Simulation summary

harmonic transition-state theory on rev-vdW-DF2 predicts that the reaction Ni(iPr-dad)* → Ni(CH3CH(CH3)NCHCHNC(CH3)CH3)* + H* on Ni/Si-terminated NiSi(111) (iPr-dad: 1,4-diisopropyl-1,4-diazabutadiene) (remark: this method missed its lab check on barriers; the barrier may be far too high, as the path may not begin at the reactant's lowest pose) has a log10 kf(200 °C) in s⁻¹ of 4.3, a log10 kf(300 °C) in s⁻¹ of 5.8, a log10 kf(400 °C) in s⁻¹ of 6.8 and a log10 kb (s⁻¹ per site, unit coverages) at 300 °C of 5.0. r²SCAN predicts that an O atom (bonded to 3 In; 3.50 Å from the defect) at an O vacancy holding one H (charge +1; as H on metal; the missing O was bonded to 3 In and 1 Zn; nearest metals In at 2.0 Å, Zn at 2.5 Å, In at 2.6 Å, In at 2.8 Å and In at 3.0 Å) in amorphous indium-zinc oxide (5:1 In:Zn) (remark: not checked against measurements; a learned potential made the glass; without the cell's charged background, about 0.2 eV higher per unit of positive charge; with the core hole its sign may differ) has an O 1s binding energy shift without final-state effects, relative to the O average in the defect-free film of 0.53 eV and an initial-state O 1s core-level shift (CLS) from the same atom's binding energy in the pristine structure of 0.18 eV. RPA+rSE@PBEsol//r²SCAN+rVV10 predicts that AlMe2Cl adsorbed on Si(111), with one CH3 on each top Si atom (coverage 0.87 per nm², intact) (remark: not checked against measurements; counts from the monomer, though the vapour can be largely dimers) has an adsorption energy, negative when adsorption is favourable of -0.43 eV. r²SCAN+rVV10 predicts that hexafluoroacetylacetone (enol) adsorbed on bare θ-TaN(0001), ending in Ta (adsorbed as the whole molecule, 1.12 per square nanometre) (remark: the surface is metastable, as it has a lower form; at best metastable, as a reacted form is lower in r2SCAN+rVV10) has a deformation energy of the surface of 0.24 eV, an energy cost of distorting the adsorbate from its free geometry to its adsorbed geometry of 4.79 eV, an interaction energy of adsorbate and substrate frozen in their adsorbed geometries of -9.95 eV and a nonlocal dispersion component of E_ads of -0.84 eV. r²SCAN ΔSCF on r²SCAN+rVV10 geometries gives an N atom (bonded to 2 N, and to Hf of the surface) of intact adsorbed benzotriazole on monoclinic HfO2(-111) hydroxylated to 2.3 bridged and 2.3 terminal OH groups/nm² (coverage 0.76 × 10¹⁴ cm⁻²) (remark: not checked against measurements) a core-level N 1s binding-energy shift (relative to N bonded to 2 N in gaseous benzotriazole) of -0.11 eV, an initial-state part of the N 1s shift (relative to N bonded to 2 N in gaseous benzotriazole) of 1.21 eV and a final-state (screening) part of the N 1s shift (relative to N bonded to 2 N in gaseous benzotriazole) of -1.32 eV. transition-state theory on ωB97M-V//r²SCAN+rVV10 predicts that the reaction triazole → C2H2N3* + H* (by N-H scission; triazole = 1,2,4-triazole) on amorphous Al2O3 with 7.2 OH per nm² (1.11 nm² cell, gas at 10 Pa) (remark: r2SCAN+rVV10 missed its lab check on sticking probabilities; includes a surface proton's move; one patch of a glass that a learned potential made; other bonds change too; the product can fall back, so it assumes a further step that takes 1 s; the slab has a lower form; with estimated vibrations) has a base-10 logarithm of the per-site net rate in s⁻¹ at 150 °C, assuming no competing reactions of -6.5, a base-10 logarithm of the per-site net rate in s⁻¹ at 250 °C, assuming no competing reactions of -5.5, a base-10 logarithm of the per-site net rate in s⁻¹ at 350 °C, assuming no competing reactions of -6.4 and a base-10 logarithm of the per-site net rate in s⁻¹ at 450 °C, assuming no competing reactions of -7.5. HSE06 predicts that interstitial Ru in ferroelectric LiNbO3 (R3c) (with the pure elements as reservoirs) (remark: a lower state may be missing; a hybrid suits this metal reservoir poorly; not checked against measurements) has a charge-state +5 formation energy (EF at the VB maximum) of -12.16 eV and a charge-state 0 formation energy (EF at the VB maximum) of 4.37 eV. rev-vdW-DF2 predicts that the dissociation step cyclo[CH(SiI2)CHCHCHCH]_ads → Cp_ads + SiI2_ads on a tetragonal MoSi2(112) slab terminated by Si (remark: this method missed its lab check; the surface itself rearranges) has an activation energy from the adsorbed reactant of 1.13 eV. LC-ωPBE-D3(BJ)/SMD//B3LYP-D4 with no outer waters and a literature proton hydration energy gives the aqueous equilibrium [CoF(H2O)5]⁺ ⇌ [CoF(OH)(H2O)4] + H⁺ (remark: the same calculation in ωB97M-V/SMD missed its lab check; the method's mean absolute error on like measurements is 4.1 log units) a pKa value at 25 °C of 13.4. optB88-vdW//rev-vdW-DF2 gives the reaction cyclo[C(CH2CH3)(SiI3)CHCHCHCH]* → cyclo[C(CH2CH3)(SiI2)CHCHCHCH]* + I* on Ru/Si-terminated CsCl-type RuSi(110) (remark: the same calculation in rev-vdW-DF2 missed its lab check) an activation energy from the adsorbed reactant of 0.37 eV and an ETS − E(gas-phase reactant) of -1.10 eV. r²SCAN+rVV10//rev-vdW-DF2 predicts that the reaction CH3CHCHC(CH3)O* → CH3CCHC(CH3)O* + H* on Al-terminated RuAl(100) (remark: the same calculation in rev-vdW-DF2 missed its lab check) has an activation energy from the adsorbed reactant of 1.45 eV and an ETS − E(gas-phase reactant) of -1.24 eV. r²SCAN gives rhombohedral InGaZnO4 (R3m) with H substituting for 6.25% of the O (3.1×10²¹ dopants per cm³) (crystal with Ga and Zn in separate layers, periodic array of neutral dopants, site beside 1 Ga and 3 Zn, at the undoped r2SCAN lattice, no spin-orbit coupling) (remark: not checked against measurements) a doped-to-undoped band velocity ratio at the Fermi surface, corrected for supercell band folding of 0.79, a spectral weight of the unfolded band at the Fermi surface of 73 %, a relative H weight in the band's Fermi-surface states of 1.2 % and a percentage contribution of the replaced atom to the undoped band at the Fermi level of 2.6 %. PBEsol on HSE06 geometries predicts that a Hf vacancy defect (v_{Hf}) in zircon-type HfSiO4 (charge +1, spin 1/2, about C1 symmetry, nucleus: Hf with 8 O at 2.05 to 2.38 Å, 2.34 Å from the atom with the most spin) (remark: the state is in doubt; the isotropic part lacks core polarization) has an isotropic component of the ¹⁷⁷Hf hyperfine tensor of -9.66 MHz and a ¹⁷⁷Hf anisotropic hyperfine parameter b (A∥ = a + 2b) of -0.52 MHz. r²SCAN+rVV10 predicts that MoO2Cl2 adsorbed on a full inhibitor layer of HCOOH (bound by HCOOH → CHO2* + ½ H2; 7.2 per nm²), less one molecule per cell, on clean (110) facet of Mo (in-plane cell area 1.54 nm²) has a shortest molybdenum–oxygen distance, from the molecule to an inhibitor of 2.27 angstrom, a shortest O–Mo distance between the molecule and the surface (O in the molecule, Mo in the surface) of 1.90 angstrom, a height of the precursor's Mo relative to the undisturbed layer's topmost non-H atom of 0.9 angstrom and a sum of the Bader net atomic charges over the adsorbed molecule of -0.62 e. PBEsol predicts that zinc-blende-type GaN alloyed with Zn and Zr at cation fractions of 12.5% and 12.5%, respectively (zero pressure, one Ga36Zn6Zr6N48 SQS) (remark: not checked against measurements) has an energy relative to the wurtzite-type (B4) structure of 2.7 meV per formula unit. PBE0-D3(BJ)//ωB97X-D3(BJ) predicts that MoO2F2 + SiF2 → MoO2(SiF3)F (insertion, gas phase) (remark: the same calculation in ωB97M-V missed its lab check on transition metals' reaction enthalpies; a species has a lower, rearranged form) has a ΔHr(T = 298 K) of -163.2 kJ mol⁻¹. optB88-vdW//rev-vdW-DF2 gives H2O/Ni(111) (remark: the same calculation in rev-vdW-DF2 missed its lab check on binding energies) a Gibbs free energy change on adsorption (harmonic) at 200 °C and 10 Pa of 0.57 eV, a Gibbs free energy change on adsorption (harmonic) at 300 °C and 10 Pa of 0.77 eV and a Gibbs free energy change on adsorption (harmonic) at 400 °C and 10 Pa of 0.97 eV. r²SCAN+rVV10 predicts that vacancy-compensated Sc-doped Pca2₁ HfO2, Sc on 6.25% of cation sites and vacancies on 1.56% of O sites ((001) film, -2% biaxial strain, one Hf30Sc2O63 SQS) has a Q_Bader(Sc), mean of 2.11 e, a Q_Bader(Hf), mean of 2.72 e and a Q_Bader(O), mean of -1.36 e. r²SCAN+rVV10 predicts that MoO2Cl2/α-MoO3(010) (clean surface) (adsorbed as the whole molecule, 0.77 per square nanometre) (remark: not checked against measurements) has an adsorption energy, negative when adsorption is favourable of -0.52 eV. r²SCAN + one-dimensional multiphonon theory with HSE06 coupling predicts that a Zn vacancy defect (v_{Zn}) in InGaZnO4 (#10) (no cation disorder, net spin moment per supercell 1 μB in charge state -1 and 0 μB in charge state -2) (remark: one charge is never the lowest (negative U); such values missed their lab check badly, and real capture can be far faster) has a direct multiphonon-emission cross section for conduction-band electron capture at room temperature, q = -1 of 2.5e-20 cm². rev-vdW-DF2 predicts that H2O(a) + F(a) → HF(a) + OH(a) on θ-CuAl2(001) (Al-terminated) (remark: this method missed its lab check; a lower minimum lies just before the saddle) has an activation energy relative to the separately adsorbed reactants of 0.67 eV. LAK on r²SCAN geometries predicts that an O atom (bonded to 1 In and 3 Zn; 3.53 Å from the defect) at an O vacancy holding one H (charge +1; as H on metal; the missing O was bonded to 4 Zn; nearest metals Zn at 1.8 Å, Zn at 1.8 Å, Zn at 2.4 Å, Zn at 2.9 Å and Zn at 3.1 Å) in amorphous indium-zinc oxide (1:5 In:Zn) (remark: such values missed their lab check; a learned potential made the glass) has a ¹⁷O quadrupole coupling C_Q (eQV_zz/h) of 1.87 MHz. r²SCAN gives Ga-doped Si (Fd-3m, 9.2×10²⁰ cm⁻³, 1.85 at.% substitutional Ga) (neutral dopants in a periodic supercell, undoped r2SCAN lattice parameters, without SOC) (remark: not checked against measurements) a Fermi level penetration into the valence band (rigid bands of the pure host, same hole density) of 0.286 eV and a D(EF) for rigid bands of the pure host at matched hole density of 5.1e+21 per eV per cm³. r²SCAN gives a Ga atom (bonded to 4 O; 2.82 Å from the defect) at interstitial H (charge -1; as a hydroxyl; nearest metals Zn at 2.4 Å, Zn at 2.4 Å, Ga at 2.5 Å, Zn at 2.6 Å and Ga at 2.8 Å) in amorphous oxide with a metal composition of In:Ga:Zn = 4:2:3 (remark: not checked against measurements; a learned potential made the glass; it may ionize in a larger cell; metals trap two of the electrons, and in HSE06 such forms are almost never as stable as charge +1; without the cell's charged background, about 0.2 eV higher per unit of positive charge; with the core hole its sign may differ) a Ga 1s binding energy shift without final-state effects, relative to the Ga average in the defect-free film of -0.02 eV and an initial-state Ga 1s core-level shift (CLS) from the same atom's binding energy in the pristine structure of -0.05 eV.